Calculated properties

| crystal | space group | system | method | remark | result |
|---|---|---|---|---|---|
| r-BN | R3m, rhombohedral | O at the N position (O<sub>N</sub>), 1 in 32 | SCAN+rVV10 | doubtful: the moment doesn't fit the electron count, so bands are partly filled on this k-mesh | net spin moment of the cell 0.705 μB; largest spin moment on one atom 0.046 μB |
| Zr<sub>2</sub>Ti<sub>2</sub>CrN<sub>5</sub> | R3m, rhombohedral | neutral Ti vacancy (V<sub>Ti</sub>) (site 1 of 2), 40-atom cell, from the pure elements | PET-OMat-S (machine-learned potential) | - | formation energy 3.44 eV |